1. corundum (alumina), complex formed by a lanthanum-on-aluminum substitution and a zirconium-on-aluminum substitution, charge 0, spin 1/2, about C3 symmetry, nucleus: Zr with 6 O at 2.08 to 2.13 Å, part of the defect and with the most spin: HSE06 (remark: not checked against measurements) quadrupole interaction constant eQV_zz/h for zirconium-91 7.98 MHz, η_Q 0.00
2. NH* → H* + N* on Rh(100): harmonic transition-state theory on r2SCAN+rVV10//rev-vdW-DF2 (remark: the same calculation in rev-vdW-DF2 missed its lab check on barriers) lg(k_fwd/s⁻¹) at 200 °C -0.4, lg(k_fwd/s⁻¹) at 300 °C 2.0, lg(k_fwd/s⁻¹) at 400 °C 3.8, log10 of the reverse rate constant in s⁻¹ at 300 °C, per site at unit coverages 2.0
3. a-InGaO (In:Ga = 2:1), O atom (neighbours Ga at 1.92 Å (which has 5 O), In at 2.04 Å (5 O), In at 2.13 Å (5 O)), quenched structure 3, no defects, broadening of 1 eV, energy axis shifted so the ZnO peak matches experiment: LAK with a full core hole on r2SCAN geometries (remark: not checked against measurements; a learned potential made the glass) σ_peak (O K-edge absorption, 1st of 5 peaks) 0.58 Mb, oxygen K-edge photoabsorption cross section at peak 2 of 5 0.77 Mb, photoabsorption cross-section σ at the 3rd of 5 O K-edge peaks 0.75 Mb, maximum cross-section of the 4th of 5 peaks in the O K-edge absorption spectrum 0.68 Mb, maximum cross-section of the 5th of 5 peaks in the O K-edge absorption spectrum 0.48 Mb
4. vacant Si site near the interface of SiO2 on 4H-SiC(1-100), in 4H-SiC, 1.9 Å from interface 1, site coordinated by 4 C: HISS (remark: one site in one model; the defect moves or rebonds away from this site; its rebonding leaves an atom further out short of a bond; a broken-symmetry spin state; the same calculation in HSE06 missed its lab check) (+1/0) charge transition level above the VBM of 4H-SiC 2.16 eV
5. a shorted capacitor of polar (Pca21) Hf0.5Zr0.5O2 (001) between RuAl(110) electrodes, 8 cation planes thick, ordered alloy, CsCl-type RuAl strained to fit the film, abrupt single-domain model, polarization counted from cubic fluorite, with 1/2 O removed for each outermost cation at its top interface, polarized toward the top interface, at the interface that the polarization points toward: r2SCAN+rVV10 (remark: not checked against measurements; the film reconstructed here) interlayer spacing between the last cation layer of the film and the first electrode layer 2.37 Å, corrugation of the electrode plane nearest the film 0.47 Å, electrode Bader charge (half nearest the interface) -3.62 e/nm², average Bader charge of the film's outermost O atoms -1.34 e, maximum height of the film's O atoms above its outermost cation plane 0.68 Å
6. a-InGaZnO (In:Ga:Zn = 5:1:3), Zn atom (bonded to 4 O; 2.53 Å from the defect) at an O vacancy holding two H (charge +2; as one H on metal and a hydroxyl; the missing O was bonded to 2 In, 1 Ga and 1 Zn; nearest metals In at 2.2 Å, Zn at 2.2 Å, In at 2.3 Å, Ga at 2.3 Å and In at 3.4 Å): HSE06 on r2SCAN geometries (remark: such values missed their lab check; a learned potential made the glass) ⁶⁷Zn quadrupole coupling constant (C_Q) 25.5 MHz
7. α-cristobalite-type SiO2(101) with a surface OCH3 concentration of 4.9 × 10¹⁸ m⁻², Si atom (in C3H9Si; bonded to 3 C, and to O of the surface) of reacted SiMe3(NMe2) (split into C3H9Si (on O) and C3H9N (with CH3 from the slab, with no bond to the surface)), 0.61 nm⁻² coverage: r2SCAN+rVV10 (remark: other products may be lower) shortest Si-C bond distance 1.85 Å, maximum Si–C bond length 1.87 Å, distance from adsorbate Si to the bonded surface O atom 1.66 Å, height relative to the topmost heavy atom of the surface before adsorption 0.7 Å
8. pristine Cu2O (111) facet, Ru atom (bonded to 10 C) of intact adsorbed Ru(EtCp)2, 0.81 nm⁻² coverage: HSE06 ΔSCF on r2SCAN+rVV10 geometries (remark: not checked against measurements; another termination may be more stable; the surface is metastable, as it has a lower form; less sure, as electrons probably drifted into a level that the hole pulls down; less sure for a transition metal in a compound) core-level Ru 3d5/2 binding-energy shift (relative to Ru bonded to 10 C in gaseous Ru(EtCp)2) 0.23 eV
9. cobalt monosilicide (CoSi) [#198], hydrogen at an interstitial site, H at its preferred site, with 3 Co and 3 Si in its coordination shell: r2SCAN minimum H-Co distance 1.65 Å, minimum H-Si distance 2.07 Å, distance between the H atom and the closest Co site of the perfect lattice 1.65 Å
10. HfZrO4 [Pc], Ta on Hf's site, polar orthorhombic phase, Hf and Zr in alternate (001) planes, charge 0, spin 1/2, about C1 symmetry, nucleus: Zr with 7 O at 2.04 to 2.26 Å, 3.46 Å from the atom with the most spin: HSE06 (remark: hardly checked against measurements for such a metal; the isotropic part is numerically unsure by about 3 MHz; the isotropic part lacks core polarization) isotropic component of the ⁹¹Zr hyperfine tensor -7.47 MHz
11. adsorbate-free anatase TiO2(101), ordered monolayer of the phosphonic acid C12H24F3O3P (R-PO(OH)2 → RPO3H* + H*, R = 12,12,12-trifluorododecyl, H* on a surface anion), 3.88 molecules/nm², 3 per cell: optB88-vdW on rev-vdW-DF2 geometries (remark: not checked against measurements; protons moved, so the layer isn't quite the equation's product) reaction energy per molecule relative to the uncoated surface and gas-phase molecules (negative = favorable) -3.61 eV
12. indium phosphide (InP) [#216], primary In recoil, E_recoil = 14.3 eV, single run, T = 0 K, N = 144 atoms, CN = 4 (P), PKA direction [0.34 0.92 -1], 49° off the PKA→P bond vector, impact parameter b = 1.0 Å to In 4.0 Å ahead: RPBE on r2SCAN geometries (remark: not checked against measurements) excess energy of the relaxed damaged cell over the undamaged cell 4.85 eV